Calculated properties

We ran r2SCAN on HSE06 geometries on interstitial Rh (Rh(i)) in GaN (gallium(III) nitride) (charge +2, spin 1/2, about Cs symmetry, nucleus: Ga with 4 N at 1.82 to 2.11 Å and 1 Rh at 2.30 Å, 2.3 Å from the atom with the most spin, mean of 2 alike) (remark: the isotropic part lacks core polarization; in a test radical the isotropic part was over 25% off the all-electron value) and found that its isotropic ⁶⁹Ga hyperfine coupling a is -33.0 MHz and its axial ⁶⁹Ga hyperfine coupling b (A∥ = a + 2b) is 2.41 MHz.